Computed values

HISS run on Hf4PtZn (space group Cmmm, orthorhombic) finished: cell volume per atom = 19.6 Å³ per atom